First-principles data

At the PBEsol on HSE06 geometries level, a v_In center in monoclinic indium gallium zinc oxide (InGaZnO4) [P2/m] (Ga and Zn ordered in rows, charge -2, spin 1/2, on the In site with 6 O at a mean 2.19 Å, about Cs symmetry, nucleus: Zn with 5 O at 1.96 to 2.21 Å, 2.02 Å from the atom with the most spin) shows a quadrupole coupling eQVzz/h of ⁶⁷Zn of -11.0 MHz and a net spin on the atom (in its Voronoi cell) of 0.035 electrons.
According to PBEsol on HSE06 geometries, the H_i–Cu_Zn pair in wurtzite zinc(II) oxide (charge +1, spin 1/2, about Cs symmetry, nucleus: Zn with 4 O at 1.96 to 1.98 Å, 3.37 Å from the atom with the most spin, mean of 2 alike) has a quadrupole coupling eQVzz/h of ⁶⁷Zn of 5.57 MHz and a net spin on the atom (in its Voronoi cell) of 0.003 electrons.